Q: What does GGA-PBEsol give for a neutral yttrium self-interstitial in Sc6YLa (space group P-6m2) (24-site supercell)?
A: The N(E) within ~0.4 eV of EF is 1.464 states/eV per atom.